We ran r2SCAN on the (001) facet of calcium palladium phosphide CaPd4P2 (P4_2/mnm) (5.5 Å film) (remark: doubtful) and found that its density of states within about 0.2 eV of the Fermi level is 0.740 states/eV per atom. We ran r²SCAN+SOC on the (10-10) facet of beta-CNb2 (15.6 Å film) and found that its density of states within about 0.2 eV of the Fermi level is 0.482 states/eV per atom. When the (001) surface of Pd6Au3In2Sb (Immm) (6.4 Å film) is calculated with EV93, the density of states within about 0.2 eV of the Fermi level is 0.490 states/eV per atom. We ran r²SCAN+SOC on the (001) facet of ordered Hf0.8Ti0.2N (I4/m) (4.5 Å film) and found that its density of states within about 0.2 eV of the Fermi level is 0.539 states/eV per atom. When a thin (100)-oriented layer of barium ruthenium zinc phosphide BaRuZnP (about 8 Å thick (on the ordered crystal's own axes)) is calculated with LDA, the density of states within about 0.2 eV of the Fermi level is 0.554 states/eV per atom. When the (100) facet of intermetallic Pd2Au3In2 (C2/m) (8.6 Å film) is calculated with vdW-DF3-opt2 (remark: doubtful), the density of states within about 0.2 eV of the Fermi level is 0.415 states/eV per atom. We ran PBEsol on the (101) facet of intermetallic Sr5AgZn4 (P4/mmm) (14.9 Å film) and found that its density of states within about 0.2 eV of the Fermi level is 0.739 states/eV per atom. We ran HSE06 on the palladium sulfide Pd3S (Cmcm) and found that its density of states within about 0.2 eV of the Fermi level is 0.213 states/eV per atom. We ran r2SCAN on TiNb2Mo3 (Amm2) and found that its density of states within about 0.2 eV of the Fermi level is 0.959 states/eV per atom. When a thin (100)-oriented layer of magnesium yttrium sulfide MgY2S3 (about 8 Å thick ({110} on the underlying cubic axes)) is calculated with r2SCAN, the density of states within about 0.2 eV of the Fermi level is 0.355 states/eV per atom. We ran BEEF-vdW on the (0001) facet of intermetallic Mg2In7 (P-31m) (7.3 Å film) (remark: doubtful: the k-mesh, or the interpolation on it, may be too coarse) and found that its density of states within about 0.2 eV of the Fermi level is 0.542 states/eV per atom. When the (100) facet of intermetallic LaPd5Al2 (I4/mmm) (10.4 Å film) is calculated with HSEsol, the density of states within about 0.2 eV of the Fermi level is 0.358 states/eV per atom.